First-principles data

orthorhombic B4N3P (space group Imm2, no. 44)
functional: PBE+D3(BJ)
energy of formation: -0.52 eV/atom

tetragonal Ti-Ni-Cu-Cd compound TiNiCuCd (space group P4mm, no. 99)
functional: GGA-PBE
energy of formation: -0.18 eV/atom

orthorhombic Cr2SbBr2I (space group Pmm2, no. 25)
functional: PET-OMat-S (machine-learned potential)
remark: doubtful: it includes the strain energy of another functional's geometry
energy of formation: -0.35 eV/atom

tetragonal yttrium gallium nitride YGaN2 (space group P4/mmm, no. 123)
functional: PET-OMat-S (machine-learned potential)
energy of formation: -0.70 eV/atom

tetragonal Ru-Ni-Cu-Al compound RuNiCuAl (space group P4mm, no. 99)
functional: r²SCAN
remark: doubtful: it includes the strain energy of another functional's geometry
energy of formation: -0.22 eV/atom

hexagonal magnesium titanium oxide Mg2Ti3O8 (space group P6_3mc, no. 186)
functional: r2SCAN+rVV10
remark: doubtful: it includes the strain energy of another functional's geometry
energy of formation: -3.29 eV/atom

tetragonal lead tin bromide PbSnBr4 (space group P4/nmm, no. 129)
functional: rVV10
energy of formation: -0.99 eV/atom

HfTi3Si8 (space group C222)
functional: r²SCAN
remark: doubtful: it includes the strain energy of another functional's geometry
energy of formation: -0.49 eV/atom

hexagonal tantalum lithium sulfide TaLiS2 (space group P6_3/mmc, no. 194)
functional: PET-OMat-S (machine-learned potential)
energy of formation: -1.06 eV/atom

trigonal sodium lithium selenide NaLiSe2 (space group P3m1, no. 156)
functional: r²SCAN
energy of formation: -0.98 eV/atom

trigonal magnesium cadmium zinc oxide MgCdZn2O4 (space group P3m1, no. 156)
functional: MACE-MPA-0 (machine-learned potential)
energy of formation: -1.74 eV/atom

tetragonal hafnium tungsten nitride HfWN2 (space group P4/mmm, no. 123)
functional: GGA-PBE
energy of formation: -0.76 eV/atom